* ZrAgSb (Pnma): PET-OMat-S (machine-learned potential) lowest optical phonon at the zone centre (negative if imaginary) 42.17 cm⁻¹
* Ti₂W₃Ni (C2), at 8 GPa: GGA-PBEsol volume 14.6 Å³ per atom
* TaRhCoPt (Pmmm), -0.5% uniaxial strain along [001]: GGA-PBEsol longest distance from Ta to its first shell of neighbours 2.713 Å, mean transverse strain 0.165 %
* Ba₃Au₂Zn₂P₄ (P3̄m1), -2% biaxial strain in the (0001) plane: GGA-PBEsol (remark: doubtful) energy relative to the unstrained cell 7.560 meV/atom
* Nb₂Mo₃Se₁₀ (Cm): r²SCAN+D3(BJ) lattice constant a 12.95 Å, lattice constant b 3.366 Å, lattice constant c 15.03 Å, density 6.678 g/cm³, mean distance to the nearest neighbour 2.542 Å, β of the conventional cell 106.4 °
* Ti₃NbC₂N₂ (R3̄m): r²SCAN volume 10.1 Å³ per atom
* AgCu₂Sn₄ (C2/m): r²SCAN+SOC (remark: doubtful: it includes the strain energy of another functional's geometry) energy of formation 0.10 eV per atom
* CsLiTeBr₄Cl₂ (C2): GGA-PBEsol (remark: doubtful) hole mass (harmonic mean over directions) 5.491 m_e
* Ag4SiGeS6 (Cm), at 6 GPa: HSE computed smallest direct gap 2.346 eV
* Nb₃MoRu₂ (P4/mmm): revTPSS (remark: doubtful: it includes the strain energy of another functional's geometry) energy of formation -0.17 eV per atom
* VZr₄S₆Se₄ (P3m1): HSE density of states within about 0.4 eV of the Fermi level 0.118 states/eV per atom, spin polarisation near the Fermi level 67.80 %, largest spin moment on one atom 1.767 μB
* TiMoSe2Te2 (C2/m): LDA density of states within about 0.4 eV of the Fermi level 0.711 states/eV per atom